Computed values

compound	system	functional	remark	result
gaseous BCl(AsH3)⁺	doublet, cation of: (arsine)chloroboron	ωB97X-D3(BJ)	-	net Hirshfeld charge on the B atom 0.16 e; net Hirshfeld charge on the Cl atom 0.13 e; Hirshfeld charge on the arsine ligand 0.71 e; Hirshfeld ρ_s(B) 0.70; Hirshfeld ρ_s(Cl) 0.12; Hirshfeld spin population on the arsine ligand 0.18
gaseous BCl2(OSiMe3)⁻	doublet, anion of: dichloro(trimethylsiloxy)borane	ωB97X-D3(BJ)	the ion is at best metastable	net Hirshfeld charge on the B atom -0.06 e; Hirshfeld q_min(Cl) -0.29 e; maximum Hirshfeld atomic charge q_max(Cl) -0.28 e; Hirshfeld charge on the trimethylsiloxo ligand -0.37 e; Hirshfeld ρ_s(B) 0.68; per-atom Cl Hirshfeld spin population 0.11
gaseous BH2F	name: fluoroborane	ωB97X-D3(BJ)	-	net Hirshfeld charge on the B atom 0.26 e; Hirshfeld charge on each H atom -0.06 e; net Hirshfeld charge on the F atom -0.14 e
gaseous B(SiH3)Cl2⁻	doublet, anion of: dichloro(silyl)borane	ωB97X-D3(BJ)	-	net Hirshfeld charge on the B atom -0.19 e; silyl Hirshfeld charge -0.29 e; Hirshfeld charge on each Cl atom -0.26 e; Hirshfeld ρ_s(B) 0.57; sum of Hirshfeld atomic spin populations over the silyl ligand 0.21; per-atom Cl Hirshfeld spin population 0.11
gaseous BFI2⁻	doublet, anion of: fluorodiiodoborane	ωB97X-D3(BJ)	-	net Hirshfeld charge on the B atom -0.10 e; net Hirshfeld charge on the F atom -0.22 e; Hirshfeld charge on each I atom -0.34 e; Hirshfeld ρ_s(B) 0.63; Hirshfeld ρ_s(F) 0.07; per-atom I Hirshfeld spin population 0.15
gaseous BBrI	name: bromoiodoboron	ωB97X-D3(BJ)	-	net Hirshfeld charge on the B atom 0.01 e; net Hirshfeld charge on the Br atom -0.01 e; net Hirshfeld charge on the I atom 0.01 e; Hirshfeld ρ_s(B) 0.70; Hirshfeld ρ_s(Br) 0.14; Hirshfeld ρ_s(I) 0.16
gaseous BF3	name: boron trifluoride	ωB97X-D3(BJ)	-	net Hirshfeld charge on the B atom 0.43 e; Hirshfeld charge on each F atom -0.14 e
gaseous BHF	name: fluorohydridoboron	ωB97X-D3(BJ)	-	net Hirshfeld charge on the B atom 0.17 e; net Hirshfeld charge on the H atom -0.04 e; net Hirshfeld charge on the F atom -0.13 e; Hirshfeld ρ_s(B) 0.80; Hirshfeld ρ_s(H) 0.10; Hirshfeld ρ_s(F) 0.09
gaseous BCl3(OMe2)⁺	doublet, cation of: trichloro(dimethyl ether)boron	ωB97X-D3(BJ)	-	net Hirshfeld charge on the B atom 0.14 e; Hirshfeld q_min(Cl) -0.03 e; maximum Hirshfeld atomic charge q_max(Cl) 0.17 e; Hirshfeld charge on the dimethyl ether ligand 0.55 e; Hirshfeld ρ_s(B) 0.02; minimum stockholder (Hirshfeld) spin population at an individual Cl atom 0.00
gaseous BCl3(PH3)⁻	doublet, anion of: trichloro(phosphine)boron	ωB97X-D3(BJ)	-	net Hirshfeld charge on the B atom -0.03 e; Hirshfeld q_min(Cl) -0.25 e; maximum Hirshfeld atomic charge q_max(Cl) -0.24 e; Hirshfeld charge on PH3 -0.23 e; Hirshfeld ρ_s(B) 0.22; minimum stockholder (Hirshfeld) spin population at an individual Cl atom 0.02
gaseous B(GeH3)Cl2⁺	doublet, cation of: dichloro(germyl)borane	ωB97X-D3(BJ)	-	net Hirshfeld charge on the B atom 0.20 e; Hirshfeld charge on the germyl ligand 0.48 e; Hirshfeld charge on each Cl atom 0.16 e; Hirshfeld ρ_s(B) 0.28; Hirshfeld spin population on the germyl ligand 0.41; per-atom Cl Hirshfeld spin population 0.15
gaseous BH2(SiH3)⁺	doublet, cation of: (silyl)borane	ωB97X-D3(BJ)	-	net Hirshfeld charge on the B atom 0.19 e; q_Hirshfeld of each terminal H on the central B 0.02 e; silyl Hirshfeld charge 0.78 e; Hirshfeld ρ_s(B) 0.34; Hirshfeld spin population ρ_spin of each single-atom H substituent on the central B 0.02; sum of Hirshfeld atomic spin populations over the silyl ligand 0.60